First-principles data

When GaRhNbLi in F-43m, cubic is calculated with HSE06, the calculated least direct gap is 1.51 eV.

We ran HSE06 on PbReO4Cl in Pmn21 and found that its calculated least direct gap is 4.48 eV.

When Al2SrTe4 in I422, tetragonal is calculated with HSE06, the calculated least direct gap is 2.32 eV.

When GaAlSe2 in R3m is calculated with HSE06, the calculated least direct gap is 2.22 eV.